Q: What does r2SCAN+rVV10 give for Ti5In2Bi [I4/mmm, tetragonal]?
A: The N(E) within ~0.2 eV of E_F is 0.784 states/eV per atom.

Q: What does MACE-MPA-0 (machine-learned potential) give for PbSnSSe [R3m, rhombohedral]?
A: The G_VRH is 18.76 GPa, the E_Hill is 49.44 GPa, the elastic stiffness c11 is 71.04 GPa, the elastic stiffness c12 is 29.92 GPa, the elastic stiffness c13 is 36.62 GPa and the elastic stiffness c33 is 58.31 GPa.

Task: estimate the SG4 result for an ordered ZnSe0.5Te0.5(010) slab [Cm, monoclinic] (d_slab = 4.1 Å) (remark: doubtful: it includes the strain energy of another functional's geometry).
Answer: E_surf 0.25 J/m^2

Q: What does optB86b-vdW give for the (101) surface of CaNiAgGe [P4/nmm] (11.0 Å film)?
A: The electron work function is 3.56 eV.

Q: What does DFT (r2SCAN) give for Al21Si2P10As9 [P1, triclinic] (middle pair)?
A: The computed largest energy gap near the Fermi level is 1.407 eV and the computed energy gap between occupied and unoccupied states is 0.000 eV.

Q: What does DFT (r2SCAN) give for an Au5Zn2(110) slab [C2/c, monoclinic] (d_slab = 9.1 Å)?
A: The avg. NN distance r_NN is 2.620 angstrom, the film thickness measured between the outermost atomic centers is 7.595 angstrom and the min. internuclear distance is 2.562 angstrom.

Q: What does DFT (r2SCAN) give for a beryllium substitutional on indium in indium orthovanadate-V (1/4 substitution)?
A: The total spin moment per cell is 0.999 Bohr magnetons and the maximum local spin moment is 0.705 Bohr magnetons.

Task: estimate the r2SCAN+D3(BJ) result for a neutral oxygen-site vacancy (4-fold site) in Ba2YZrO6 [C2/m, monoclinic] (30 atoms per supercell).
Answer: N(E) within ~0.4 eV of E_F 0.639 states/eV per atom

Task: estimate the hybrid DFT (HSE06) result for a TiAgAl2(100) slab [I-4m2, tetragonal] (d_slab = 7.8 Å).
Answer: electron work function 4.14 eV

Task: estimate the HISS+SOC result for an isolated sheet of GaAl3N3Sb [P3m1, trigonal] (2 layers thick).
Answer: computed band gap E_g 0.00 eV

Q: What does hybrid DFT (HSE06) give for a neutral cobalt antisite on the gallium site (13-fold site) in Ir2CoGa4 [R-3m, rhombohedral] (28-atom cell, chemical potentials of the pure elements) (remark: doubtful: it includes the strain energy of another functional's geometry)?
A: The E_f is -2.21 eV.

Q: What does HISS give for a LaScAgGa(110) slab [F-43m, cubic] (d_slab = 7.6 Å)?
A: The N(E) within ~0.2 eV of E_F is 0.625 states/eV per atom.